Simulation summary

With r2SCAN, we obtain for an extra O atom in amorphous Ir45Ta55 (mean over cells, most stable site half filled in equilibrium with ideal triplet O2 gas) (remark: not checked against measurements; the glass itself settled at a site, which makes this unsure; a most stable site has a host atom moved to another place, and a lower one may have been missed; a site's energy may be too low, if the glass itself settled; a learned potential made the glass) a lg(p_gas/bar) at 25 °C of -118.4, a lg(p_gas/bar) at 100 °C of -92.7 and a lg(p_gas/bar) at 400 °C of -47.2.

Calculations on one additional F atom incorporated in an amorphous Al60Ti40 matrix (mean over cells, most stable site half filled in equilibrium with ideal F2 gas) with RPBE on rescaled r2SCAN geometries (remark: not checked against measurements; a learned potential made the glass) yield a lg(p_gas/bar) at 25 °C of -94.0, a lg(p_gas/bar) at 100 °C of -73.3 and a lg(p_gas/bar) at 400 °C of -36.7.